When magnesium ruthenium iridium oxide (Mg2RuIrO6) in No. 146 is calculated with r2SCAN meta-GGA, the K0 is 211 GPa.